DFT results

With r2SCAN + harmonic transition-state theory, we obtain for a near-interface N dangling bond back-bonded to two Si and one Ga for Si3N4 on polar Al0.25Ga0.75N faces (1.4 Å into the amorphous Si3N4 from interface 1, the metal face, (0001), of Al0.25Ga0.75N against Si3N4, total charge 0, reaction: N• + H2 → N-H + H) (remark: one path at one site in one model; only H's modes are counted, with one too many at the saddle; no tunnelling; not checked against measurements) a KIE (kH/kD) of the forward reaction at 125 °C of 1.4, a KIE (kH/kD) of the forward reaction at 400 °C of 1.3, a deuterium kinetic isotope effect (kH/kD) for the backward reaction at 125 °C of 1.0 and a deuterium kinetic isotope effect (kH/kD) for the backward reaction at 400 °C of 1.0.

With r2SCAN + harmonic transition-state theory, we obtain for V_O near the a-Al2O3/a-InGa3Zn2O8 interface (5.1 Å into the amorphous Al2O3 from interface 2, total charge +2, reaction: H in the O vacancy + H on a nearby anion → the vacancy + H2) (remark: one path at one site in one model; the reactants have a lower arrangement; only H's modes are counted; no tunnelling; not checked against measurements) a KIE (kH/kD) of the forward reaction at 125 °C of 3.0 and a KIE (kH/kD) of the forward reaction at 400 °C of 2.1.

Calculations on the •Si≡Si3 defect near the HfO2/Si(001) interface (0.7 Å into the Si from interface 2, the lower (001) face of Si against HfO2, total charge +1, reaction: Si-H + H on an anion → bare Si + H2) with r2SCAN + harmonic transition-state theory (remark: one path at one site in one model; may include a change elsewhere in the stack; only H's modes are counted, with one too many at the saddle; no tunnelling; the same calculation in HSE06 missed its lab check) yield a KIE (kH/kD) of the forward reaction at 125 °C of 2.2 and a KIE (kH/kD) of the forward reaction at 400 °C of 1.4.

Calculations on an O vacancy near the interface of Al2O3 on GaN(0001) (1.1 Å into the amorphous Al2O3 from interface 2, the N face, (000-1), of GaN against Al2O3, total charge +1, reaction: H in the O vacancy → the vacancy + H on a nearby anion) with r2SCAN + harmonic transition-state theory (remark: one path at one site in one model; only H's modes are counted; no tunnelling; not checked against measurements) yield a KIE (kH/kD) of the forward reaction at 125 °C of 2.1, a KIE (kH/kD) of the forward reaction at 400 °C of 1.7, a deuterium kinetic isotope effect (kH/kD) for the backward reaction at 125 °C of 4.6 and a deuterium kinetic isotope effect (kH/kD) for the backward reaction at 400 °C of 2.6.

Calculations on a Si dangling bond (Si₂O back-bonds) near the interface of SiO2 with Si0.75Ge0.25(001) strained to the Si lattice (0.7 Å into the Si0.75Ge0.25 from interface 2, total charge -1, reaction: Si-H + H in a bond of the channel → bare Si + H2) with r2SCAN + harmonic transition-state theory (remark: one path at one site in one model; the bonds that change differ from those named; only H's modes are counted; no tunnelling; the same calculation in HSE06 missed its lab check) yield a KIE (kH/kD) of the forward reaction at 125 °C of 3.0 and a KIE (kH/kD) of the forward reaction at 400 °C of 2.0.

Calculations on a regular Al-O bond near the interface of Al2O3 on As-terminated In0.5Ga0.5As(001) (1.0 Å into the amorphous Al2O3 from interface 1, the upper As-terminated (001) face of In0.5Ga0.5As against Al2O3, total charge 0, reaction: Al-O + H2O → Al-OH + H-O) with r2SCAN + harmonic transition-state theory (remark: one path at one site in one model; the bonds that change differ from those named; the reactants have a lower arrangement; only H's modes are counted; no tunnelling; not checked against measurements) yield a KIE (kH/kD) of the forward reaction at 125 °C of 3.4 and a KIE (kH/kD) of the forward reaction at 400 °C of 2.3.

With r2SCAN + harmonic transition-state theory, we obtain for a regular O atom near the interface of HfO2/SiO2 on Si(001) (2.2 Å into the amorphous SiO2 from interface 4, the lower (001) face of Si against SiO2, total charge +1, reaction: H in a bond of the channel → H on the interface's O) (remark: one path at one site in one model; only H's modes are counted; no tunnelling; not checked against measurements) a KIE (kH/kD) of the forward reaction at 125 °C of 2.4, a KIE (kH/kD) of the forward reaction at 400 °C of 1.8, a deuterium kinetic isotope effect (kH/kD) for the backward reaction at 125 °C of 5.3 and a deuterium kinetic isotope effect (kH/kD) for the backward reaction at 400 °C of 2.7.

With r2SCAN + harmonic transition-state theory, we obtain for V_O near the a-Al2O3/a-In3GaZn2O8 interface (2.4 Å into the amorphous In3GaZn2O8 from interface 2, total charge +2, reaction: H in the O vacancy + H on a nearby anion → the vacancy + H2) (remark: one path at one site in one model; only H's modes are counted; no tunnelling; not checked against measurements) a KIE (kH/kD) of the forward reaction at 125 °C of 3.3, a KIE (kH/kD) of the forward reaction at 400 °C of 2.2, a deuterium kinetic isotope effect (kH/kD) for the backward reaction at 125 °C of 2.2 and a deuterium kinetic isotope effect (kH/kD) for the backward reaction at 400 °C of 2.0.

With r2SCAN + harmonic transition-state theory, we obtain for V_O near the a-SiO2/a-InGaZnO4 interface (3.3 Å into the amorphous InGaZnO4 from interface 1, total charge +1, reaction: H in the O vacancy → the vacancy + H on a nearby anion) (remark: one path at one site in one model; the reactants have a lower arrangement; only H's modes are counted; no tunnelling; not checked against measurements) a KIE (kH/kD) of the forward reaction at 125 °C of 1.8 and a KIE (kH/kD) of the forward reaction at 400 °C of 1.6.

Calculations on normal O site near the interface of an amorphous HfO2 film on amorphous InGaZn4O7 (4.0 Å into the amorphous InGaZn4O7 from interface 2, total charge +1, reaction: O-H → H on another O, sought towards the channel's middle) with r2SCAN + harmonic transition-state theory (remark: one path at one site in one model; only H's modes are counted; no tunnelling; not checked against measurements) yield a KIE (kH/kD) of the forward reaction at 125 °C of 3.8 and a KIE (kH/kD) of the forward reaction at 400 °C of 2.4.

With r2SCAN + harmonic transition-state theory, we obtain for a threefold-coordinated Si atom with one dangling bond and three N neighbours, near the interface between Si3N4 and the polar faces of GaN (1.0 Å into the amorphous Si3N4 from interface 2, the N face, (000-1), of GaN against Si3N4, total charge 0, reaction: Si• + H2 → Si-H + H) (remark: one path at one site in one model; only H's modes are counted; no tunnelling; not checked against measurements) a KIE (kH/kD) of the forward reaction at 125 °C of 4.9 and a KIE (kH/kD) of the forward reaction at 400 °C of 2.9.

Calculations on an O vacancy near the interface of Al2O3 on Ge(001) (0.4 Å into the amorphous Al2O3 from interface 1, the upper (001) face of Ge against Al2O3, total charge +1, reaction: H in the O vacancy → the vacancy + H on a nearby anion) with r2SCAN + harmonic transition-state theory (remark: one path at one site in one model; an end point may not be fully relaxed; may include a change elsewhere in the stack; only H's modes are counted, with one too many at the saddle; no tunnelling; not checked against measurements) yield a KIE (kH/kD) of the forward reaction at 125 °C of 0.5 and a KIE (kH/kD) of the forward reaction at 400 °C of 0.7.

With r2SCAN + harmonic transition-state theory, we obtain for V_O near the a-HfO2/a-InGa3Zn2O8 interface (2.6 Å into the amorphous InGa3Zn2O8 from interface 2, total charge 0, reaction: the O vacancy + H2 → 2 H on its cations) (remark: one path at one site in one model; the H2 is bound to the site; only H's modes are counted; no tunnelling; not checked against measurements) a KIE (kH/kD) of the forward reaction at 125 °C of 3.2, a KIE (kH/kD) of the forward reaction at 400 °C of 2.3, a deuterium kinetic isotope effect (kH/kD) for the backward reaction at 125 °C of 1.9 and a deuterium kinetic isotope effect (kH/kD) for the backward reaction at 400 °C of 1.6.

Calculations on a Si dangling bond backed by two C and one N near the nitrided SiO2/4H-SiC(11-20) interface (0.6 Å into the 4H-SiC from interface 1, total charge 0, reaction: Si-H + H′2 → Si-H′ + HH′) with r2SCAN + harmonic transition-state theory (remark: one path at one site in one model; an end point may not be fully relaxed; only H's modes are counted; no tunnelling; the same calculation in HSE06 missed its lab check) yield a KIE (kH/kD) of the forward reaction at 125 °C of 2.4, a KIE (kH/kD) of the forward reaction at 400 °C of 2.2, a deuterium kinetic isotope effect (kH/kD) for the backward reaction at 125 °C of 2.7 and a deuterium kinetic isotope effect (kH/kD) for the backward reaction at 400 °C of 2.2.

With r2SCAN + harmonic transition-state theory, we obtain for a Si dangling bond (backed by three Si) near the interface of SiO2 on Si(001) (0.7 Å into the Si from interface 2, total charge 0, reaction: Si-H → bare Si + H on a nearby anion) (remark: one path at one site in one model; only H's modes are counted, with one too many at the saddle; no tunnelling; the same calculation in HSE06 missed its lab check) a KIE (kH/kD) of the forward reaction at 125 °C of 1.2 and a KIE (kH/kD) of the forward reaction at 400 °C of 1.1.

Calculations on an O-vacancy defect near the Hf0.5Zr0.5O2(100) (orthorhombic)/SiO2 (amorphous) interface (1.8 Å into the amorphous SiO2 from interface 1, total charge 0, reaction: Si-Si + H2 → Si-H + H-Si) with r2SCAN + harmonic transition-state theory (remark: one path at one site in one model; only H's modes are counted; no tunnelling; not checked against measurements) yield a KIE (kH/kD) of the forward reaction at 125 °C of 1.8 and a KIE (kH/kD) of the forward reaction at 400 °C of 1.9.

Calculations on nitrogen vacancy near the interface of silicon (001) with Si3N4 (0.1 Å into the Si from interface 1, total charge +2, reaction: H in the N vacancy → the vacancy + H on a nearby anion) with r2SCAN + harmonic transition-state theory (remark: one path at one site in one model; only H's modes are counted; no tunnelling; not checked against measurements) yield a KIE (kH/kD) of the forward reaction at 125 °C of 2.1 and a KIE (kH/kD) of the forward reaction at 400 °C of 1.7.

Calculations on a regular O atom near the interface of amorphous Al2O3 on amorphous InGaZn4O7 (3.0 Å into the amorphous Al2O3 from interface 1, total charge +1, reaction: O-H → H on another O, sought towards the channel's middle) with r2SCAN + harmonic transition-state theory (remark: one path at one site in one model; only H's modes are counted, with one too many at the saddle; no tunnelling; not checked against measurements) yield a KIE (kH/kD) of the forward reaction at 125 °C of 1.0, a KIE (kH/kD) of the forward reaction at 400 °C of 1.0, a deuterium kinetic isotope effect (kH/kD) for the backward reaction at 125 °C of 1.0 and a deuterium kinetic isotope effect (kH/kD) for the backward reaction at 400 °C of 1.0.

With r2SCAN + harmonic transition-state theory, we obtain for an O vacancy near the interface of amorphous HfO2 on amorphous Al2O3 (5.0 Å into the amorphous Al2O3 from interface 1, total charge +1, reaction: H in the O vacancy → the vacancy + H on a nearby anion) (remark: one path at one site in one model; only H's modes are counted, with one too many at the saddle; no tunnelling; not checked against measurements) a KIE (kH/kD) of the forward reaction at 125 °C of 0.9 and a KIE (kH/kD) of the forward reaction at 400 °C of 1.0.

With r2SCAN + harmonic transition-state theory, we obtain for an O vacancy near the interface of HfO2/SiO2 on Si0.75Ge0.25(001) strained to Si (1.2 Å into the amorphous SiO2 from interface 1, the upper (001) face of Si0.75Ge0.25 against SiO2, total charge +1, reaction: among the atoms of Si-H-Si, a step that breaks Si-H and forms O-H) (remark: one path at one site in one model; a more direct path may be much lower; only H's modes are counted; no tunnelling; not checked against measurements) a KIE (kH/kD) of the forward reaction at 125 °C of 2.4 and a KIE (kH/kD) of the forward reaction at 400 °C of 1.8.

Calculations on an As dangling bond (backed by two Ga) near the interface of Al2O3 on As-terminated GaAs(001) (0.7 Å into the GaAs from interface 1, the upper As-terminated (001) face of GaAs against Al2O3, total charge +1, reaction: As-H + H in a bond of the channel → bare As + H2) with r2SCAN + harmonic transition-state theory (remark: one path at one site in one model; the bonds that change differ from those named; an end point may not be fully relaxed; a higher saddle may be missing; more than one step, with one saddle converged; the path dips below its start; the reactants have a lower arrangement; only H's modes are counted, with one too many at the saddle; no tunnelling; not checked against measurements) yield a KIE (kH/kD) of the forward reaction at 125 °C of 1.0 and a KIE (kH/kD) of the forward reaction at 400 °C of 1.0.

Calculations on oxygen vacancy near the interface of silicon (001) with Al2O3 (1.4 Å into the amorphous Al2O3 from interface 1, the upper (001) face of Si against Al2O3, total charge +1, reaction: H in the O vacancy → the vacancy + H on a nearby anion) with r2SCAN + harmonic transition-state theory (remark: one path at one site in one model; only H's modes are counted; no tunnelling; not checked against measurements) yield a KIE (kH/kD) of the forward reaction at 125 °C of 0.7 and a KIE (kH/kD) of the forward reaction at 400 °C of 0.9.

With r2SCAN + harmonic transition-state theory, we obtain for the •Ge≡Ge3 defect near the GeO2/Ge(001) interface (1.5 Å into the Ge from interface 2, total charge +1, reaction: Ge-H → bare Ge + H in a nearby bond) (remark: one path at one site in one model; a carrier stays in the bands, so the reacting atoms have another charge; only H's modes are counted; no tunnelling; not checked against measurements) a KIE (kH/kD) of the forward reaction at 125 °C of 1.8, a KIE (kH/kD) of the forward reaction at 400 °C of 1.6, a deuterium kinetic isotope effect (kH/kD) for the backward reaction at 125 °C of 1.5 and a deuterium kinetic isotope effect (kH/kD) for the backward reaction at 400 °C of 1.4.

Calculations on normal O site near the interface of an amorphous HfO2 film on amorphous In3GaZn2O8 (5.5 Å into the amorphous HfO2 from interface 1, total charge +1, reaction: O-H → H on another O, sought towards the channel's middle) with r2SCAN + harmonic transition-state theory (remark: one path at one site in one model; may include a change elsewhere in the stack; only H's modes are counted; no tunnelling; not checked against measurements) yield a KIE (kH/kD) of the forward reaction at 125 °C of 3.5 and a KIE (kH/kD) of the forward reaction at 400 °C of 2.3.